Simulation summary

Task: estimate the r²SCAN+SOC result for a (001)-oriented tetragonal Pt2Cu3 surface in #84 (7.6 Å film).
Answer: theoretical band gap 0.0 eV

Q: What does PBEsol give for the (110) surface of SrSiAs2 in I-42d (10.1 Å film)?
A: The theoretical band gap is 1.1 eV.

Q: What does r²SCAN+SOC give for a (11-20)-oriented trigonal ordered Ba0.5Sr0.5PdP surface in #164 (6.2 Å film)?
A: The theoretical band gap is 0.0 eV.

Q: What does HISS+SOC give for the (110) surface of Cs3IrH6 in Fm-3m (9.5 Å film)?
A: The theoretical band gap is 2.5 eV.

Q: What does HSE06 give for a (010)-cut slab of SrRuSi2 (about 8 Å thick (on the ordered crystal's own axes), with Fe for the outermost Ru)?
A: The theoretical band gap is 0.0 eV.

Task: estimate the r²SCAN+D3(BJ) result for tetragonal MgSc5Ir4 in #123.
Answer: theoretical band gap 0.0 eV

Task: estimate the HSE06 result for a (110)-cut slab of MgYAuAg (about 7 Å thick, with In for the outermost Ag).
Answer: theoretical band gap 0.0 eV

Q: What does r²SCAN give for MgY2Se3 in I4/mmm?
A: The theoretical band gap is 0.0 eV.

Task: estimate the HSE06 result for a (010)-oriented monoclinic MgPb3S3Se surface in #8 (4.1 Å film).
Answer: theoretical band gap 2.8 eV

Q: What does LDA give for orthorhombic Hf2NiC in #63?
A: The theoretical band gap is 0.0 eV.

Q: What does TM give for tetragonal Nb4N5 in #87?
A: The theoretical band gap is 0.0 eV.

Q: What does HSE12s+SOC give for monoclinic Ca3Pd2As4 in #12?
A: The theoretical band gap is 0.0 eV.